Simulation summary

## SnGeS2Se2, ultrathin sheet, +1% uniaxial strain along the shortest lattice vector
HSE06@PBE results
VBM depth below vacuum: 6.4 eV

## V2MoO8, sheet, +0.5% uniaxial strain along a shortest lattice vector
r²SCAN results
remark: doubtful
VBM depth below vacuum: 8.7 eV

## PbO, ultrathin sheet, cell parameters taken from SnO
PBE results
VBM depth below vacuum: 4.8 eV

## BiSbTe3, ultrathin sheet, under an in-plane biaxial strain of -0.5%
PBEsol+D3(BJ) results
VBM depth below vacuum: 4.9 eV

## ZrHf2S4Se2, ultrathin sheet, +3.2% uniaxial strain along the shortest lattice vector
HSE06@PBE results
VBM depth below vacuum: 6.6 eV

## HfZrS4, sheet, +1.2% uniaxial strain along a shortest lattice vector
r²SCAN results
VBM depth below vacuum: 6.8 eV

## MoWS3Se, ultrathin sheet, in-plane uniaxial ε = +1.6%, ⊥ shortest lattice translation
r²SCAN results
remark: doubtful
VBM depth below vacuum: 6.0 eV

## MoS3, ultrathin sheet, under an in-plane biaxial strain of -0.5%
PBEsol results
remark: doubtful: the cell may not be fully relaxed
VBM depth below vacuum: 6.1 eV

## CdF2, ultrathin sheet
HSE06@PBE results
VBM depth below vacuum: 10.3 eV

## GeSb2Se2Te2, ultrathin sheet
PBEsol results
remark: doubtful
VBM depth below vacuum: 5.6 eV

## InGaSe3, sheet
PBE results
remark: doubtful
VBM depth below vacuum: 6.2 eV

## Hf4ZrSe10, sheet
LDA results
VBM depth below vacuum: 5.8 eV

## GaS, ultrathin sheet, under an in-plane biaxial strain of +2.4%
PBE results
VBM depth below vacuum: 6.2 eV

## As2Te3, ultrathin sheet, uniaxial strain of +1.5% parallel to the shortest primitive vector, no Poisson relaxation
PBEsol+D3(BJ) results
VBM depth below vacuum: 4.8 eV

## Al4Te2SeS, ultrathin sheet
PBEsol results
remark: doubtful
VBM depth below vacuum: 5.0 eV

## TiCl3, ultrathin sheet
r²SCAN results
VBM depth below vacuum: 5.5 eV

## GeBrI, ultrathin sheet, under an in-plane biaxial strain of +1%
r²SCAN results
remark: doubtful
VBM depth below vacuum: 6.7 eV

## ordered W0.5Mo0.5S2, ultrathin sheet
LDA results
VBM depth below vacuum: 6.0 eV

## HfSTe, sheet, +1.2% biaxial strain in its plane
r²SCAN results
remark: doubtful
VBM depth below vacuum: 5.1 eV

## CdCl2, ultrathin sheet
PBEsol results
VBM depth below vacuum: 7.9 eV

## SnSSe, ultrathin sheet
rev-vdW-DF2 results
remark: doubtful
VBM depth below vacuum: 6.8 eV

## Ge2MoCrSe6, ultrathin sheet
PBE results
remark: not the ground state
VBM depth below vacuum: 5.2 eV

## InS, ultrathin sheet
LDA results
VBM depth below vacuum: 6.6 eV

## ReWNbS6, ultrathin sheet
HSE06@PBE results
VBM depth below vacuum: 6.0 eV